DFT-PBEsol run on InSnGaTe3 (space group Fmm2, orthorhombic) finished: mean atomic volume = 28.4 Å3/atom